Calculated properties

Ca2Ga2O2Se3 (P-3m1, no. 164), at a temperature of 300 K; r²SCAN+rVV10; ω at 50% κ_ph accumulation: 54 cm^-1; ω at 90% κ_ph accumulation: 123 cm^-1
CaCTeO5 (Pbca, no. 61), at a temperature of 600 K; r²SCAN; ω at 50% κ_ph accumulation: 47 cm^-1; ω at 90% κ_ph accumulation: 173 cm^-1
Sr2NbWN5 (Cmc21, no. 36), at a temperature of 600 K; r²SCAN; ω at 50% κ_ph accumulation: 65 cm^-1; ω at 90% κ_ph accumulation: 202 cm^-1
AlCrSe3 (Pnma, no. 62), at a temperature of 600 K; r²SCAN; ω at 50% κ_ph accumulation: 46 cm^-1; ω at 90% κ_ph accumulation: 97 cm^-1
Sr2Co(SeO3)3 (P-1), at 300 K; r²SCAN+U; ω at 50% κ_ph accumulation: 38 cm^-1; ω at 90% κ_ph accumulation: 114 cm^-1
SrTa2O6 (P4/mmm, no. 123), at a temperature of 600 K; r²SCAN; ω at 50% κ_ph accumulation: 110 cm^-1; ω at 90% κ_ph accumulation: 336 cm^-1
AlCl3 (C2/m, no. 12), at a temperature of 300 K; r²SCAN+rVV10; ω at 50% κ_ph accumulation: 63 cm^-1; ω at 90% κ_ph accumulation: 171 cm^-1
CdSnAsP (Cc, no. 9), at a temperature of 600 K; r²SCAN+rVV10; ω at 50% κ_ph accumulation: 30 cm^-1; ω at 90% κ_ph accumulation: 78 cm^-1
Fe2(C2O4)(HPO4)2·2H2O (P-1, no. 2), at a temperature of 300 K; r²SCAN+U+rVV10; ω at 50% κ_ph accumulation: 54 cm^-1; ω at 90% κ_ph accumulation: 188 cm^-1
Ba3Al10TiO20 (C2/m), at 300 K; r²SCAN; ω at 50% κ_ph accumulation: 53 cm^-1; ω at 90% κ_ph accumulation: 313 cm^-1
NiTi2O5 (C2/c), at 600 K; r²SCAN+U; ω at 50% κ_ph accumulation: 84 cm^-1; ω at 90% κ_ph accumulation: 261 cm^-1
ScRhTe (F-43m), at 300 K; r²SCAN; ω at 50% κ_ph accumulation: 70 cm^-1; ω at 90% κ_ph accumulation: 123 cm^-1